Calculated properties

Within HSE, TlCaSeCl (R3m) (fixed CaTlSeBr cell) is found to have a calculated minimum direct band gap of 3.373 eV.

NiB2 (P6_3/mmc) was studied in rVV10, where its electronic density of states near the Fermi level (within about 0.2 eV) equals 0.469 states/eV per atom.

PbHgMg2 (Fm-3m) was studied in r²SCAN (remark: without LO-TO splitting), where its highest optical phonon frequency at Γ equals 157 cm^-1.

Within DFT-LDA, Ga3NiRh2Zr3 (P-62m) is found to have an electronic density of states near the Fermi level (within about 0.2 eV) of 0.559 states/eV per atom.

PdNi2Al (P4/mmm) (at 5 GPa) was studied in PET-OMat-S (machine-learned potential) (remark: without LO-TO splitting), where its highest optical phonon frequency at Γ equals 319 cm^-1.

RuMo2Ti (Immm) was studied in r²SCAN+rVV10, where its electronic density of states near the Fermi level (within about 0.2 eV) equals 0.608 states/eV per atom and its average Fermi velocity equals 5.835 10⁵ m/s.

Within GGA-PBEsol, ZnCaOS (P6_3mc) (+1.5% [11-20] uniaxial strain) is found to have an elastic strain energy of 1.174 meV per atom and an axial stress under uniaxial loading (tensile positive) of 1.477 GPa.

Within PET-OMat-S (machine-learned potential), Ag3TeSe3Br (R3m) is found to have an average volume per atom of 29.6 Å3/atom.

Within r²SCAN+D3(BJ), Al4TeSeS2Br4 (P1) is found to have an average volume per atom of 28.7 Å3/atom.

Within optB88-vdW, VCu2S4 (P-42m) is found to have a calculated band gap E_g of 0.00 eV.

Within GGA-PBEsol, Hf2Na2O5 (C2/m) is found to have a calculated minimum direct band gap of 3.508 eV.

KLaIn2I5Cl (P1) was studied in HSE, where its calculated minimum direct band gap equals 3.483 eV.

BAl3SbAs3 (P3m1) was studied in r²SCAN, where its lowest zone-center optical phonon frequency (negative if imaginary) equals 51.32 cm^-1.

Within HSE, L12 Pd3Ti (Pm-3m) ((111) in-plane biaxial strain of +1.5%, no out-of-plane cell relaxation) is found to have a lowest zone-center optical phonon frequency (negative if imaginary) of 101.8 cm^-1.

Within HSE, CaSr3H8 (I4/mmm) is found to have an average volume per atom of 15.8 Å3/atom.

Within WC, Pb2K2S3 (C2/m) is found to have a calculated band gap E_g of 1.24 eV.

Fe2BaSbAs (I4mm) (fixed BaMn2SbAs cell) was studied in PBEsol+SOC, where its electronic density of states near the Fermi level (within about 0.2 eV) equals 0.995 states/eV per atom, its maximum spin magnetic moment on a single atom equals 0.498 μ_B and its maximum absolute m_orb over all atomic sites equals 0.015 μ_B.

Within HSE, ZnK3F6 (P-1) (biaxially strained by -1.5% in the (001) plane) is found to have an elastic strain energy of 0.949 meV per atom and an average in-plane stress (σ_xx + σ_yy)/2 (tensile > 0) of -0.626 GPa.

Within r²SCAN, CdBe3S3Se (R3m) (fixed Be3ZnS3Se cell) is found to have an average distance from each atom to its closest neighbor of 2.121 Å and a Cd-site bond length averaged over the 4 nearest neighbours of 2.482 Å.

Within HSE, CuIn (P63/mmc) (+3% uniaxial strain along [1-100]) is found to have a calculated band gap E_g of 0.00 eV.

Within SevenNet-0 (machine-learned potential), AlGa2InSb2As2 (Cm) (-2% [001] uniaxial strain) is found to have a lowest zone-center optical phonon frequency (negative if imaginary) of 51.10 cm^-1.

Within BEEF-vdW, MgCd3B8 (P6/mmm) is found to have a formation energy per atom of 0.39 eV atom⁻¹.

V6GeAs (Pm-3) was studied in r²SCAN, where its formation energy per atom equals -0.46 eV atom⁻¹.

Within GGA-PBEsol, V5Ta (Cmmm) (fixed TaW5 cell) is found to have an electronic density of states near the Fermi level (within about 0.2 eV) of 1.975 states/eV per atom, a Drude ħω_p (rms average over x, y and z) of 5.697 eV and an orientation-averaged ρλ product of 5.109 10⁻¹⁶ Ω m².